{"formula": "As1 In7 Sb6", "sg": "Cm, No. 8", "case": "Sn atom occupying an In lattice site (Sn_In) (site 7 of 7), 1 in 21", "xc": "r2SCAN meta-GGA", "unit cell dimension a [angstrom]": 7.986, "b lattice parameter [angstrom]": 4.608, "cell parameter along the c axis [angstrom]": 26.39, "avg. dopant–NN distance (4 neighbors) [angstrom]": 2.807, "relative change in volume per atom [%]": 0.698}
{"formula": "Cu4 Pd1 Sb1", "sg": "F-43m, No. 216", "case": "Co atom occupying a Cu lattice site (Co_Cu), 1 in 16", "xc": "r2SCAN meta-GGA", "unit cell dimension a [angstrom]": 6.919, "avg. dopant–NN distance (6 neighbors) [angstrom]": 2.466, "relative change in volume per atom [%]": 0.222}
{"formula": "Co1 Fe9 Pt2", "sg": "P4/mmm, No. 123", "case": "Zn atom occupying a Fe lattice site (Zn_Fe) (site 1 of 4), 1 in 18", "xc": "DFT (PBEsol)", "unit cell dimension a [angstrom]": 4.023, "cell parameter along the c axis [angstrom]": 8.948, "avg. dopant–NN distance (14 neighbors) [angstrom]": 2.668, "relative change in volume per atom [%]": 0.186}
{"formula": "Mo2 S4 V1", "sg": "P-1, No. 2", "case": "Ta atom occupying a vanadium lattice site (Ta_V), 1 in 4", "xc": "DFT (PBEsol)", "unit cell dimension a [angstrom]": 3.137, "b lattice parameter [angstrom]": 5.963, "cell parameter along the c axis [angstrom]": 6.561, "avg. dopant–NN distance (6 neighbors) [angstrom]": 2.447, "relative change in volume per atom [%]": 1.450}
{"formula": "Y2CoAl", "sg": "P4/mmm", "case": "Sn substituting for Al, 1 in 8", "xc": "r2SCAN meta-GGA", "unit cell dimension a [angstrom]": 3.483, "cell parameter along the c axis [angstrom]": 7.244, "avg. dopant–NN distance (14 neighbors) [angstrom]": 3.355, "relative change in volume per atom [%]": 0.847}
{"formula": "Au1 P7 Zn4", "sg": "P1, No. 1", "case": "middle pair", "xc": "r2SCAN meta-GGA", "unit cell dimension a [angstrom]": 7.297, "b lattice parameter [angstrom]": 7.587, "cell parameter along the c axis [angstrom]": 8.695, "shortest Au–Au distance [angstrom]": 2.908}
{"formula": "La3TiAlS7", "sg": "P63", "xc": "r2SCAN meta-GGA", "unit cell dimension a [angstrom]": 10.11, "cell parameter along the c axis [angstrom]": 6.295}
{"formula": "TlC4O2F2", "sg": "P-1", "case": "P substituting for O (site 2 of 2), 12.5% P", "xc": "DFT (PBEsol)", "unit cell dimension a [angstrom]": 3.880, "b lattice parameter [angstrom]": 7.000, "cell parameter along the c axis [angstrom]": 10.15, "d_avg (doped site to nearest atom) [angstrom]": 1.775, "relative change in volume per atom [%]": 5.546}
{"formula": "Bi1 Na2 O6 Ta1", "sg": "R3, No. 146", "case": "Mo atom occupying a Ta lattice site (Mo_Ta), 14.3% Mo", "xc": "r2SCAN meta-GGA", "unit cell dimension a [angstrom]": 5.579, "cell parameter along the c axis [angstrom]": 13.84, "avg. dopant–NN distance (6 neighbors) [angstrom]": 1.919, "relative change in volume per atom [%]": 0.452}
{"formula": "BaCuO2", "sg": "P4/mmm", "expt.": "BaCuO2 (infinite-layer, P4/mmm): c = 4.08 Å (film, epitaxial on SrTiO3)", "xc": "r2SCAN meta-GGA", "unit cell dimension a [angstrom]": 3.966, "cell parameter along the c axis [angstrom]": 3.831, "ρ_calc [g/cc]": 6.416, "average nearest-neighbor distance [angstrom]": 2.177, "mean O–neighbor distance (2 nearest neighbors) [angstrom]": 1.983}
{"formula": "N2 W1", "sg": "Fd-3m, No. 227", "case": "As atom occupying a N lattice site (As_N), 1 in 16", "xc": "r2SCAN meta-GGA", "unit cell dimension a [angstrom]": 8.637, "avg. dopant–NN distance (2 neighbors) [angstrom]": 2.306, "relative change in volume per atom [%]": 4.623}
{"formula": "Rh2 Sc1 Zr1", "sg": "Fm-3m, No. 225", "xc": "r2SCAN meta-GGA", "unit cell dimension a [angstrom]": 6.498, "ρ_calc [g/cc]": 8.278, "average nearest-neighbor distance [angstrom]": 2.814, "shortest nearest-neighbor distance [angstrom]": 2.814}
{"formula": "Co7 Fe5", "sg": "P3m1, No. 156", "xc": "DFT (PBEsol)", "remark": "doubtful", "unit cell dimension a [angstrom]": 2.445, "cell parameter along the c axis [angstrom]": 23.86}
{"formula": "Hf3 N8 Sc5", "sg": "R-3m, No. 166", "case": "As atom occupying a N lattice site (As_N) (next to 3 Hf and 3 Sc), 1 in 16", "xc": "r2SCAN meta-GGA", "unit cell dimension a [angstrom]": 6.466, "cell parameter along the c axis [angstrom]": 15.84, "avg. dopant–NN distance (6 neighbors) [angstrom]": 2.439, "relative change in volume per atom [%]": 4.522}
{"formula": "Nb1 O5 V1", "sg": "C2/m, No. 12", "case": "Mo atom occupying a Nb lattice site (Mo_Nb), 1 in 6", "xc": "r²SCAN+D3(BJ)", "remark": "doubtful: a label or description may not fit the structure that was computed", "unit cell dimension a [angstrom]": 9.916, "b lattice parameter [angstrom]": 3.691, "cell parameter along the c axis [angstrom]": 10.92}
{"formula": "B1 La1 Ni4", "sg": "P6/mmm, No. 191", "case": "C atom occupying a B lattice site (C_B), 1 in 6", "xc": "r2SCAN meta-GGA", "unit cell dimension a [angstrom]": 5.077, "cell parameter along the c axis [angstrom]": 6.903, "avg. dopant–NN distance (6 neighbors) [angstrom]": 1.994, "relative change in volume per atom [%]": -0.292}